First-principles data

Compound	Symmetry	System	Method	Remark	CBM depth below vacuum [eV]
β-PtI2	P21/c	(010) surface, 12.8 Å film	optB88-vdW	-	5.37
CrSiTeS$_2$	-	two-dimensional crystal	WC	not the ground state	4.64